Calculated properties

With PBEsol ΔSCF on r²SCAN+rVV10 geometries, we obtain for a surface Ga atom (bonded to 5 O; 1.8 Å below the adsorbate-free surface's top heavy atom) beside reacted SiH2I2 (split into SiH2 (on O) and 2 × I (on Ga)) on clean β-Ga2O3(010) surface (surface concentration Γ = 0.73 nm⁻²) (remark: its lab check passed, but had no case like this; the surface is metastable, as it has a lower form; its calibration, in a metal, may not carry over; other products may be lower) a BE(Ga 2p3/2) relative to E_vac of the surface prior to adsorption (single-line experimental calibration) of 1123.56 eV.